Simulation summary

compound; system; theory; average B–C bond length (3 bonds of the defect B, 96-site supercell, single k-point) [Å]; length of the shortest F–Si bond at the defect center in a supercell of 96 lattice sites with single-k-point sampling [Å]
4H-carborundum; B_C-F_i associate, 4H structure, net charge +4, Cs-symmetric geometry; RPBE at r2SCAN's lattice; 1.759; 1.741